{"formula": "CsGaGeSeS₃", "sg": "#1", "xc": "DFT (r2SCAN)", "energy of formation [eV per atom]": -0.81}
{"formula": "ordered Ba₀.₅Ca₀.₅WO₄", "sg": "#82", "xc": "DFT (r2SCAN)", "energy of formation [eV per atom]": -2.84}
{"formula": "GaAl₅P₃Sb₃", "sg": "#25", "xc": "DFT (r2SCAN)", "energy of formation [eV per atom]": -0.43}
{"formula": "ordered In₀.₄Ga₀.₆P₀.₄Sb₀.₆", "sg": "#160", "xc": "DFT (LDA)", "energy of formation [eV per atom]": -0.11}